{"formula": "Hg₂SnMgS₄", "sg": "Cm", "xc": "LDA", "remark": "doubtful: it includes the strain energy of another functional's geometry", "formation energy [eV/atom]": -0.67}